Computed values

Q: What does DFT (LDA) give for the WAs (110) surface (I41md, no. 109) (5.9 Å thick)?
A: The γ_surf is 1.61 J/m².

Q: What does PBEsol0 give for a two-dimensional (2D) nanosheet of Sn2MgGeO4 (Pm, no. 6) (1 monolayer) (remark: doubtful)?
A: The valence band maximum below the vacuum level is 5.57 eV.

Q: What does DFT (PBEsol) give for the PdCs2C2 (11-20) surface (P-3m1, no. 164) (11.5 Å thick) (remark: doubtful: it includes the strain energy of another functional's geometry)?
A: The γ_surf is 0.25 J/m².

Task: estimate the PET-OMat-S (machine-learned potential) result for K(Sb)⁰ in K2SbNbO6 (Pmm2, no. 25) (40-atom simulation cell, with respect to the elemental phases).
Answer: E_f 6.79 eV

Q: What does DFT (PBE) give for the MoN (10-10) surface (P63/mmc, no. 194) (9.9 Å thick)?
A: The electronic density of states near the Fermi level (within about 0.2 eV) is 0.504 states/eV per atom.

Q: What does DFT (PBEsol) give for the xenotime YPO4 (110) surface (I41/amd, no. 141) (12.2 Å thick)?
A: The valence band maximum below the vacuum level is 7.43 eV.

Task: estimate the HSE06@PBE result for a two-dimensional (2D) nanosheet of PbMgO2 (P4mm, no. 99) (1 monolayer) (remark: doubtful).
Answer: electron affinity χ 1.88 eV

Q: What does r2SCAN+rVV10 give for a (11-20) thin film of BAlN2 (film thickness ~9 Å, plane indexed on the ordered lattice)?
A: The valence band maximum below the vacuum level is 5.34 eV.

Q: What does DFT (PBE) give for Cd substituting for Al (site 1 of 4) in Al7PAs6 (Cm) (1 in 14)?
A: The energy of substitution is 1.57 eV.

Task: estimate the DFT (PBEsol) result for NiPtCo2 (Pmmm, no. 47).
Answer: electronic density of states near the Fermi level (within about 0.4 eV) 1.146 states/eV per atom, spin polarisation in the vicinity of the Fermi level -63.69 % and largest local magnetic moment (spin contribution) 1.791 Bohr magnetons

Task: estimate the DFT (PBEsol) result for the VTiGe2Si2 (110) surface (F222, no. 22) (10.3 Å thick).
Answer: electronic density of states near the Fermi level (within about 0.2 eV) 0.672 states/eV per atom

Task: estimate the LAK result for a two-dimensional (2D) nanosheet of SnGeSb4Te8 (C2/m, no. 12) (thickness of 2 layers).
Answer: electron affinity χ 4.07 eV